In$_{4}$AgCu$_{3}$Zr$_{3}$HfMg$_{4}$ in R3m by GGA-PBEsol (remark: doubtful) → density of states within about 0.4 eV of the Fermi level 0.514 states/eV per atom